[rev-vdW-DF2] CH3 on Ru(0001) + 3.1 Me-amd/nm² precoverage, 1.59 nm² cell, Me-amd: N,N'-dimethylacetamidinate: net charge of the adsorbed species by Bader analysis = -0.34 e, change in work function due to adsorption = 0.12 eV, harmonic ν_max of the adsorbate = 2871 cm⁻¹